Simulation summary

1. cubic GaP, N on the P site paired with Si on the Ga site, Q = 0, S = 1/2, point group ~Cs: PBEsol on HSE06 geometries (remark: probably depends on the cell's size) net unpaired spin on all gallium atoms combined 0.44 electrons, net unpaired spin on all nitrogen atoms combined 0.08 electrons, net unpaired spin on all phosphorus atoms combined 0.38 electrons, net unpaired spin on all silicon atoms combined 0.10 electrons
2. wurtzite GaN, Rh on the Ga site, charge state 0, S = 1, approximately C_3v symmetry: r2SCAN on HSE06 geometries net unpaired spin on all gallium atoms combined 0.09 electrons, net unpaired spin on all nitrogen atoms combined 0.67 electrons, net unpaired spin on all rhodium atoms combined 1.24 electrons